Q: What does rev-vdW-DF2 give for Ir(CH₂CHCH₂)₃ on NH-precovered Ir(211) (7.7 NH/nm²) (1.82 nm² of surface per periodic cell) (remark: this method missed its lab check on clean surfaces)?
A: The adsorption energy E_ads (negative = bound) is -1.86 eV and the change in adsorbate binding energy from the clean surface (positive = weakened, negative = strengthened) is 3.66 eV.

Q: What does optB88-vdW//rev-vdW-DF2 give for CH₃CHCH₂* on Al-terminated Ni₂Al₃(101̄1) (remark: the same calculation in rev-vdW-DF2 missed its lab check)?
A: The adsorption energy E_ads (negative = bound) is -1.63 eV and the formation energy w.r.t. CH₄(g) + H₂(g) is 1.17 eV.

Task: estimate the rev-vdW-DF2 result for Si₃H₈ on the Si-terminated tetragonal MoSi₂(112) surface at an initial F coverage of 14.5 atoms/nm² (1.24 nm² of surface per periodic cell) (remark: this method missed its lab check on clean surfaces; the surface itself rearranges; the layer rearranges into a lower form than its reference; may include a further rebuilding of the surface).
Answer: adsorption energy E_ads (negative = bound) -0.59 eV and change in adsorbate binding energy from the clean surface (positive = weakened, negative = strengthened) -0.04 eV

Task: estimate the rev-vdW-DF2 result for TaF5 adsorbed on Si-terminated TaSi2(10-12) precovered with 13.8 H per nm² (1.53 nm² cell) (remark: this method missed its lab check on clean surfaces).
Answer: adsorption energy E_ads (negative = bound) -0.58 eV

Task: estimate the optB88-vdW//rev-vdW-DF2 result for Al(CH3CH(CH2)CH3)3 adsorbed on Al-terminated θ-CuAl2(001) precovered with 1.6 hfac per nm² (1.83 nm² cell, hfac: hexafluoroacetylacetonate) (remark: the same calculation in rev-vdW-DF2 missed its lab check on clean surfaces; the surface itself rearranges; it may split as it lands).
Answer: adsorption energy E_ads (negative = bound) -1.26 eV

Q: What does rev-vdW-DF2//r2SCAN+rVV10 give for Hf(NEtMe)4 adsorbed on α-cristobalite SiO2(101) with 4.9 F per nm² (0.61 intact molecules per nm²) (remark: not checked against measurements)?
A: The adsorption energy (negative if bound) is -0.63 eV.

Task: estimate the HSE06-D3//r2SCAN+rVV10 result for hexafluorobutadiene adsorbed on bare GaN(10-10) (coverage 1.01 per nm², intact) (remark: not checked against measurements).
Answer: adsorption energy (negative if bound) -3.52 eV

Task: estimate the ωB97M-V//r2SCAN+rVV10 result for OH adsorbate on NH₂/NH-terminated β-Si₃N₄(101̄0) (4.5 NH₂ nm⁻², 4.5 NH nm⁻²) (0.76 intact molecules per nm²) (remark: not checked against measurements; at best metastable, as a reacted form is lower in r2SCAN+rVV10; a bond of the surface opens).
Answer: adsorption energy (negative if bound) -0.84 eV

Q: What does rev-vdW-DF2 give for NbI₅ on N(CH₃)₂-covered, Si-terminated NbSi₂(101̄2) (N(CH₃)₂ coverage 3.3 nm⁻²) (1.53 nm² of surface per periodic cell) (remark: this method missed its lab check on clean surfaces; the search may have missed a lower arrangement of the layer)?
A: The adsorption energy E_ads (negative = bound) is -2.67 eV.

Task: estimate the RPBE//rev-vdW-DF2 result for SiCl4 adsorbed on Ni-terminated δ-Ni2Si(100) (axes b < a < c) precovered with 22.9 Ni per nm² (1.05 nm² cell) (remark: the same calculation in rev-vdW-DF2 missed its lab check on clean surfaces).
Answer: adsorption energy E_ads (negative = bound) 0.14 eV and change in adsorbate binding energy from the clean surface (positive = weakened, negative = strengthened) 0.05 eV

Task: estimate the optB88-vdW//rev-vdW-DF2 result for adsorbed Al(C₂H₅)₃ on the Al-terminated γ-phase TiAl(110) slab with a preadsorbed Cl coverage of 8.8 nm⁻² (1.37 nm² of surface per periodic cell) (remark: the same calculation in rev-vdW-DF2 missed its lab check on clean surfaces; the surface itself rearranges; the layer rearranges into a lower form than its reference; an adsorbed state may be short-lived; the search may have missed a lower arrangement of the layer; may include a further rebuilding of the surface; the layer is metastable).
Answer: adsorption energy E_ads (negative = bound) -0.86 eV

Q: What does rev-vdW-DF2 give for W(NtBu)2(NMe2)2 adsorbed on bare Al(111) (0.69 intact molecules per nm²) (remark: the same calculation in r2SCAN+rVV10 missed its lab check)?
A: The adsorption energy (negative if bound) is -1.46 eV.

Q: What does r2SCAN+rVV10//rev-vdW-DF2 give for CH₃N(CH₃)CH₂C(CH₃)O on NiAl(110) (Al/Ni termination) precovered by 1-dimethylamino-2-propoxide at 2.4 per nm² (1.64 nm² cell, dmap: 1-dimethylamino-2-propoxide) (remark: the same calculation in rev-vdW-DF2 missed its lab check on clean surfaces; the layer has a lower arrangement that the search missed)?
A: The adsorption energy E_ads (negative = bound) is -0.42 eV.

Q: What does optB88-vdW//rev-vdW-DF2 give for N₂O(ads) on Rh(111) (1.9 CH3C5H4/nm² preadsorbed) (1.57 nm² of surface per periodic cell) (remark: the same calculation in rev-vdW-DF2 missed its lab check on clean surfaces)?
A: The adsorption energy E_ads (negative = bound) is -0.92 eV.

Task: estimate the rev-vdW-DF2 result for SiHCl3 adsorbed on Si-terminated MnP-type RhSi(011) (axes b < a < c) precovered with 3.8 CH2CHCH2 per nm² (1.58 nm² of surface per periodic cell) (remark: this method missed its lab check on clean surfaces; the layer has a lower arrangement that the search missed).
Answer: adsorption energy E_ads (negative = bound) -0.52 eV

Task: estimate the optB88-vdW//rev-vdW-DF2 result for HF adsorbed on Ru/Si-terminated CsCl-type RuSi(110) precovered with 10.3 F per nm² (0.97 nm² cell) (remark: the same calculation in rev-vdW-DF2 missed its lab check on clean surfaces; the surface itself rearranges; the layer rearranges into a lower form than its reference; the layer has a lower arrangement that the search missed; the search may have missed a lower arrangement of the layer; may include a further rebuilding of the surface; the layer is metastable).
Answer: adsorption energy E_ads (negative = bound) -0.59 eV

Q: What does RPBE//rev-vdW-DF2 give for SiH₂I₂ on CO-covered, Si-terminated CoSi₂(111) (CO coverage 3.6 nm⁻²) (1.12 nm² of surface per periodic cell) (remark: the same calculation in rev-vdW-DF2 missed its lab check on clean surfaces)?
A: The adsorption energy E_ads (negative = bound) is 0.34 eV and the change in adsorbate binding energy from the clean surface (positive = weakened, negative = strengthened) is 0.10 eV.

Task: estimate the r2SCAN+rVV10//rev-vdW-DF2 result for Al(CH₃)₃ adsorbed on the Cl-precovered (7.8 nm⁻²), Al/Ir-terminated IrAl(110) surface (1.02 nm² of surface per periodic cell) (remark: the same calculation in rev-vdW-DF2 missed its lab check on clean surfaces; the layer rearranges into a higher form than its reference, and a lower one may exist; it may split as it lands).
Answer: adsorption energy E_ads (negative = bound) -1.13 eV

Task: estimate the ωB97M-V//r2SCAN+rVV10 result for EtOH adsorbed on chlorinated α-Al2O3(0001), with 5.1 terminal Cl and 5.1 bridging OH per nm² (0.73 intact molecules per nm²) (remark: not checked against measurements).
Answer: adsorption energy (negative if bound) -1.13 eV

Task: estimate the rev-vdW-DF2//r2SCAN+rVV10 result for HfCp(NMe2)3 adsorbed on amorphous HfO2 with 6.7 F per nm² (0.84 intact molecules per nm²) (remark: not checked against measurements; one small patch, and a learned potential made the glass; the surface is metastable, as it has a lower form).
Answer: adsorption energy (negative if bound) -1.77 eV

Task: estimate the RPBE//rev-vdW-DF2 result for CH₃CH(CH₃)NCHCH₃ on the Al/Cu-terminated η2-CuAl(001) surface, with a the longest and b the shortest cell axis (remark: the same calculation in rev-vdW-DF2 missed its lab check).
Answer: adsorption energy E_ads (negative = bound) -0.47 eV and formation energy relative to CH₄(g), NH₃(g) and H₂(g) 4.77 eV

Task: estimate the ωB97M-V//r2SCAN+rVV10 result for Ta(NtBu)(NEt2)3 adsorbed on fluorinated β-Ga2O3(010), with 2.9 terminal F and 8.7 bridging F per nm² (0.49 intact molecules per nm²) (remark: not checked against measurements; the surface is metastable, as it has a lower form).
Answer: adsorption energy (negative if bound) -3.31 eV

Task: estimate the ωB97M-V//r2SCAN+rVV10 result for Cl₂ adsorbate on a substrate-free WS₂ monolayer (0.72 intact molecules per nm²) (remark: not checked against measurements).
Answer: adsorption energy (negative if bound) -0.16 eV

Q: What does r2SCAN+rVV10//rev-vdW-DF2 give for Al(N(CH3)2)3 adsorbed on Al/Sc-terminated Al3Sc(111) precovered with 15.3 Al per nm² (2.03 nm² of surface per periodic cell) (remark: the same calculation in rev-vdW-DF2 missed its lab check on clean surfaces; the surface itself rearranges)?
A: The adsorption energy E_ads (negative = bound) is -2.54 eV and the change in adsorbate binding energy from the clean surface (positive = weakened, negative = strengthened) is -0.41 eV.